Simulation summary

The reaction O-[C3H9Si]* + Ru(acac)2(CO)2 → O-Ru(acac)(CO)2* + [C3H9Si]acac (Ru(acac)2(CO)2 = bis(acetylacetonato)dicarbonylruthenium) at a full inhibitor layer of (dimethylamino)trimethylsilane (bound by SiMe3(NMe2) + H* → SiC3H9* + C2H7N; 2.8 per nm²) on a-SiO<sub>2</sub> (4.1 OH/nm²) (supercell area 1.45 nm², p<sub>gas</sub> = 10 Pa) was studied in transition-state theory on HSE06-D3(BJ)//r²SCAN+rVV10 (remark: not checked against measurements; from a constrained structure, not a true saddle; one patch of a glass that a learned potential made; the slab has a lower form; with estimated vibrations), where its log10 of the rate constant of the reaction from the adsorbed state in s⁻¹ (250 °C) equals -28.4.

Within transition-state theory on optB88-vdW//r²SCAN+rVV10, the reaction [C2H2N3]* + HfCl4 → Cl* + [C2H2N3]HfCl3 at a full inhibitor layer of 1,2,4-triazole (bound by triazole + NH2* → C2H2N3* + NH3; 3.4 per nm²) on amorphous Si<sub>3</sub>N<sub>4</sub> film surface with NH<sub>2</sub> and NH site densities of 4.3 and 4.3 nm⁻², respectively (supercell area 1.16 nm², p<sub>gas</sub> = 10 Pa) (remark: not checked against measurements; its edge-sharing tetrahedra may be unusually reactive; one patch of a glass that a learned potential made; the slab has a lower form; with estimated vibrations) is found to have a log10 of the rate constant of the reaction from the adsorbed state in s⁻¹ (250 °C) of -8.1.

Within transition-state theory on rev-vdW-DF2//r²SCAN+rVV10, the reaction [C7H5O]* + Ru(tmm)(CO)3 → [C7H5O]Ru(tmm)(CO)2* + CO (Ru(tmm)(CO)3 = tricarbonyl(trimethylenemethane)ruthenium) at a full inhibitor layer of benzaldehyde (bound by benzaldehyde → C7H5O* + ½ H2; 2.5 per nm²), less one molecule per cell, on bare Ru(0001) (1.57 nm² cell, gas at 10 Pa) (remark: not checked against measurements; with estimated vibrations) is found to have a log10 of the rate constant of the reaction from the adsorbed state in s⁻¹ (250 °C) of -3.5.

The reaction Hf(NEtMe)4 → HfC12H32N4(H)* (in which the surface's O-H bond parts, with what it took from the surface in brackets; Hf(NEtMe)4 = tetrakis(ethylmethylamido)hafnium) at a full inhibitor layer of acetylacetone (enol) (bound by Hacac + OH* → C5H7O2* + H2O; 3.3 per nm²) on amorphous HfO2 with 6.7 OH per nm² (1.19 nm² cell, gas at 10 Pa) was studied in transition-state theory on optB88-vdW//r²SCAN+rVV10 (remark: not checked against measurements; crowded by its periodic images; one patch of a glass that a learned potential made; with estimated vibrations), where its log10 of the rate constant of the reaction from the adsorbed state in s⁻¹ (250 °C) equals -3.9.

The reaction O-H* + Mo(NtBu)2(NMe2)2 → O-Mo(NtBu)2(NMe2)* + HNMe2 (Mo(NtBu)2(NMe2)2 = bis(tert-butylimido)bis(dimethylamido)molybdenum) at a full inhibitor layer of (dimethylamino)trimethylsilane (bound by SiMe3(NMe2) + H* → SiC3H9* + C2H7N; 2.7 per nm²) on a-Al<sub>2</sub>O<sub>3</sub> (7.2 OH/nm²) (supercell area 1.11 nm², p<sub>gas</sub> = 10 Pa) was studied in transition-state theory on ωB97M-V//r²SCAN+rVV10 (remark: not checked against measurements; crowded by its periodic images; one patch of a glass that a learned potential made; the slab has a lower form; with estimated vibrations), where its log10 of the rate constant of the reaction from the adsorbed state in s⁻¹ (250 °C) equals -17.2.